Simulation summary

At the GLLB-SC level, Na3AlP2 [C2/c] (-1.5% biaxial strain in the (001) plane) (remark: doubtful) shows an orientationally averaged effective hole mass (harmonic average) of 1.715 mₑ.

At the r2SCAN meta-GGA level, In5AlP6 [Cm] (-1.5% uniaxial deformation along [001]) shows an orientationally averaged effective hole mass (harmonic average) of 0.225 mₑ, a strain energy per atom of 1.126 meV per atom and a uniaxial stress (tension positive) of -0.944 GPa.

At the DFT (PBEsol) level, CdZn3S4 [P3m1] (biaxially strained by -1.5% in the (0001) plane) shows an orientationally averaged effective hole mass (harmonic average) of 0.553 mₑ, a strain energy per atom of 4.328 meV per atom and a ⟨σ∥⟩ (tension positive) of -2.082 GPa.

According to r²SCAN+rVV10, beta-SiBr4 (+0.75% uniaxial deformation along [001]) has an orientationally averaged effective hole mass (harmonic average) of 2.390 mₑ.